Q: What does DD-r2SCAN give for the H_i defect in theta-Al2O3 [C2/m] (ground-state structure at each charge state q) (remark: not checked against measurements)?
A: The relaxation volume (charge +1, Fermi level at the valence band top) is 2.5 Å³, the relaxation volume (charge +1, Fermi level at the conduction band bottom) is 9.7 Å³, the slope of the formation energy with tensile biaxial strain in the (001) plane (charge +1, Fermi level at the valence band top) is -76 meV/% and the slope of the formation energy with tensile strain under uniaxial stress along [100] (charge +1, Fermi level at the valence band top) is -38 meV/%.

Task: estimate the PBE0-D3(BJ)//ωB97X-D3(BJ) (ωB97X-V for some structures) result for the reaction WOCl4(g) + SiH4(g) → WO(SiH3)Cl3(g) + HCl(g) (remark: not checked against measurements).
Answer: activation enthalpy at 298 K (from separated reactants, singlet path) 114.8 kJ/mol

Q: What does ωB97X-D3(BJ) give for gaseous PhPO3H2⁺ (doublet, cation of: phenylphosphonic acid)?
A: The shortest P-O bond length is 1.457 Å, the longest P-O bond length is 1.587 Å, the O-H bond length is 0.970 Å, the P-C bond length is 1.819 Å, the shortest C-C bond length is 1.375 Å and the longest C-C bond length is 1.445 Å.

Task: estimate the LAK on r2SCAN geometries result for an O atom (bonded to 2 Ga and 2 Zn at 1.92 to 2.19 Å) in amorphous phase of In-Ga-Zn-O with 2:2:1 cation stoichiometry (no defects, quench #4) (remark: such values missed their lab check; a learned potential made the glass).
Answer: quadrupole coupling C_Q of ¹⁷O -2.83 MHz

Task: estimate the PBEsol on HSE06 geometries result for the F_i-F_i associate in 4H-SiC [P6_3mc] (4H polytype, charge -1, spin 1/2, about Cs symmetry, nucleus: Si with 4 C at 1.81 to 1.90 Å, 1.81 Å from the atom with the most spin, mean of 2 alike) (remark: this charge is never the stable one).
Answer: net spin on the atom (in its Voronoi cell) 0.013 electrons

Task: estimate the ωB97X-D3(BJ) result for the post-reaction complex of the ligand exchange MoO2F2 + AlH(CH3)2 → MoH(O)2F + Al(CH3)2F in the gas phase (S = 0).
Answer: Mo-F distance (bond that the reaction breaks) 2.22 Å, Mo-F Mayer bond order (bond that the reaction breaks) 0.29, Al-H distance (bond that the reaction breaks) 3.51 Å, Al-H Mayer bond order (bond that the reaction breaks) 0.00, Mo-H distance (bond that the reaction forms) 1.69 Å and Mo-H Mayer bond order (bond that the reaction forms) 0.96

Q: What does HSE give for near-interfacial V_O in model 2 of an amorphous SiO2/InGaZnO4 bilayer, both layers amorphous (site with 3 Ga and 1 In neighbors in amorphous InGaZnO4, 5.5 Å away from interface 2) (remark: one site in one model)?
A: The net spin moment (charge state +2) is 0.00 μB and the shortest distance across the vacancy, Ga-Ga (charge state +2) is 3.37 Å.

Q: What does r2SCAN+rVV10//rev-vdW-DF2 give for the dissociation of adsorbed CH3C(CH2)OH into adsorbed CH3C(CH)OH and H on Ru(10-15) (remark: not checked against measurements)?
A: The reaction energy (each species adsorbed separately) is -0.24 eV.